Calculated properties

NaSiBO4 (Cc); r2SCAN; self-trapping energy of the hole polaron: 0.96 eV; single-particle level of the hole polaron measured from the VBM: 2.46 eV
Ti12NiAl6Si17 (Amm2); PBEsol; bulk elastic modulus: 136 GPa
Co8Mn7CrS16 (P-4), neutral S vacancy, S-rich growth conditions; r2SCAN; formation energy E_f: 4.01 eV
Ba3In2Sn2Cl2 (P63/mmc); r2SCAN+rVV10; volume per atom: 33.5 Å³ per atom
Mn2Co2PdSb2 (P-4m2), (112) slab, slab: large; r2SCAN; E_ads(O) from r2SCAN: -0.62 eV
Fe2GaB2 (Cmmm), (111) slab; r2SCAN; surface energy: 1.87 J/m2
YBi2SbO6 (P2/c); r2SCAN+U (remark: with spin-orbit coupling); energy above the convex hull of competing phases: 51 meV atom⁻¹
Cs5H4 (P-3m1); r2SCAN+rVV10; net magnetic moment μ: 0.00 μ_B/atom
Ni3B (Pnma), (101) surface, no spin; r2SCAN+rVV10; electron work function: 4.80 eV
CaGe3 (R-3m); r2SCAN+rVV10; weighted surface energy of the Wulff shape: 0.93 J/m2; percentage area of the main crystallographic form in the equilibrium habit: 27 %; flatness of the minimum-surface-energy crystal shape: 1.15; elongation ratio of the Wulff shape: 1; Wadell sphericity of the Wulff polyhedron: 0.94; nanoparticle formation energy (size 5 nm): -0.226 eV atom⁻¹
AcSe2 (P21/c); r2SCAN+rVV10; net magnetic moment μ: 0.00 μ_B/atom
MgScReN4 (R3); r2SCAN; modulus of rigidity: 18 GPa; Young modulus: 50 GPa
Gd2GaHf3N3 (C2/m), (100) slab; r2SCAN; surface energy: 2.04 J/m2
NiSeS (Pmn21); r2SCAN+rVV10; maximum local moment m_max: 1.21 μB; magnetization: 0.00 T; FM stabilisation energy against the most favourable competing order: -141 meV per magnetic atom
Zr8C5 (R-3m); r2SCAN; volumetric mass density: 6.27 g/cm^3; energy above the convex hull of competing phases: 26 meV atom⁻¹; cohesive energy: 7.26 eV atom⁻¹; N(EF): 0.30 per eV per atom
MgSnO3 (Ibca); HSE06; enthalpy of formation: -2.13 eV atom⁻¹
K2PdS (Cmcm); r2SCAN; volumetric mass density: 3.64 g/cm^3; energy above the convex hull of competing phases: 61 meV atom⁻¹; cohesive energy: 3.07 eV atom⁻¹
LiBeSnPN4 (Pc); HSE06; computed minimum vertical gap between the valence and conduction bands: 4.57 eV
Ba2PtH4 (I4/mmm), (116) surface; r2SCAN+rVV10; surface energy: 0.70 J/m2
Cs2TeO4 (Pnma); r2SCAN; self-trapping energy of the hole polaron: 0.95 eV; single-particle level of the hole polaron measured from the VBM: 2.35 eV
Mg7Zn8Os(CO3)16 (R-3); r2SCAN; bulk elastic modulus: 130 GPa
Ti2VN3 (P63/mmc); r2SCAN; volume per atom: 9.2 Å³ per atom
La2CuTe (R-3m), (10-17) slab; r2SCAN; electron work function: 3.35 eV
Sc5MgCu4 (P4/m), (001) slab; r2SCAN; surface energy: 1.41 J/m2
CaLaTe2 (P4/mmm); r2SCAN+rVV10; volumetric mass density: 5.47 g/cm^3; energy above the convex hull of competing phases: 36 meV atom⁻¹; cohesive energy: 4.71 eV atom⁻¹; N(EF): 0.37 per eV per atom
Lu6Mg5Ge5O24 (I-42d); r2SCAN; bulk elastic modulus: 157 GPa
MgMnSc4Te8 (F-43m); r2SCAN; enthalpy of formation: -1.26 eV atom⁻¹
CsMgScS3 (Cmcm); G₀W₀@r2SCAN; computed G₀W₀ gap: 4.13 eV
Zr3N4 (I4132); r2SCAN; enthalpy of formation: -1.72 eV atom⁻¹
Zn4GeTe5 (Imm2), (110) slab; r2SCAN+rVV10; surface energy: 0.45 J/m2
Zr4N5 (Cmcm), (100) slab; r2SCAN; electron work function: 2.86 eV
RbV3W6Si18N36 (P-6m2); r2SCAN; net magnetic moment μ: 0.00 μ_B/atom